DFT results

Compound & Space group & System & Method & Shortest distance from I to the nearest I [Å] & Shortest distance from I to the nearest Ta [Å] & Shortest distance from Ta to the nearest Ta [Å] \\
\hline
Ta (tantalum) & Im$\bar{3}$m, #229 & random distribution of I on the Ta sublattice, concentration of 6.0 per 100 host sites & GGA-PBEsol & 3.25 & 2.72 & 2.69 \\